DFT results

According to transition-state theory on r2SCAN+rVV10, the reaction Hf(NEtMe)4 → Hf(NEtMe)3* + NEtMe* (Hf(NEtMe)4 = tetrakis(ethylmethylamido)hafnium) at a full inhibitor layer of butanethiol (bound by BuSH → C4H9* + S* + ½ H2; 2.7 per nm²) on bare W(110) (1.48 nm² cell, gas at 10 Pa) (remark: not checked against measurements; the inhibitors move aside, over an unknown barrier; with estimated vibrations) has a log10 A (s⁻¹), reaction from the adsorbed state, 250 °C of 9.6 and a log10 of the rate constant from the adsorbed state in s⁻¹ at 250 °C of -13.1.
According to transition-state theory on r2SCAN+rVV10, the reaction Hf(NEtMe)4 → Hf(NEtMe)3* + NEtMe* (Hf(NEtMe)4 = tetrakis(ethylmethylamido)hafnium) at a full inhibitor layer of trimethoxy(propyl)silane (bound by Si(nPr)(OMe)3 → SiC6H15O3* + ½ H2; 1.9 per nm²) on pristine Ru(0001) (10 Pa gas pressure, 1.57 nm² cell) (remark: not checked against measurements; the inhibitors move aside, over an unknown barrier; with estimated vibrations) has a log10 A (s⁻¹), reaction from the adsorbed state, 250 °C of 9.7 and a log10 of the rate constant from the adsorbed state in s⁻¹ at 250 °C of -12.9.
According to transition-state theory on r2SCAN+rVV10, the reaction Mo(NMe2)4 → C8H23MoN4* + H* (by C-H scission, on the surface's metal atoms; Mo(NMe2)4 = tetrakis(dimethylamido)molybdenum) at a full inhibitor layer of aniline (bound by aniline → C6H6N* + ½ H2; 4.5 per nm²) on bare TiN(100) (1.78 nm² cell, gas at 10 Pa) (remark: not checked against measurements; from a constrained structure, not a true saddle; its electronic state is in doubt; the inhibitors move aside, over an unknown barrier; with estimated vibrations) has a log10 A (s⁻¹), reaction from the adsorbed state, 250 °C of 8.0 and a log10 of the rate constant from the adsorbed state in s⁻¹ at 250 °C of -32.5.
According to transition-state theory on r2SCAN+rVV10, the reaction O-H* + MoCl5 → O-MoCl4* + HCl at a full inhibitor layer of benzotriazole (bound by benzotriazole + OH* → C6H4N3* + H2O; 3.6 per nm²) on amorphous Al$_{2}$O$_{3}$ with 7.2 OH per 100 Å² of surface (10 Pa gas pressure, 1.11 nm² cell) (remark: not checked against measurements; a structure isn't fully relaxed; from a constrained structure, not a true saddle; one patch of a glass that a learned potential made; the slab has a lower form; with estimated vibrations) has a log10 A (s⁻¹), reaction from the adsorbed state, 400 °C of 10.3 and a log10 of the rate constant from the adsorbed state in s⁻¹ at 400 °C of -19.4.